DFT results

In2GaBi2 in Ibam was studied in r2SCAN+rVV10, where its optical reflectivity R at 450 nm equals 82 %, its optical reflectivity R at 550 nm equals 82 %, its optical reflectivity R at 633 nm equals 82 % and its optical reflectivity R at 650 nm equals 82 %.
La2Ir3Pd2B4 in Fmmm was studied in r²SCAN, where its optical reflectivity R at 450 nm equals 37 %, its optical reflectivity R at 550 nm equals 44 %, its optical reflectivity R at 633 nm equals 47 % and its optical reflectivity R at 650 nm equals 48 %.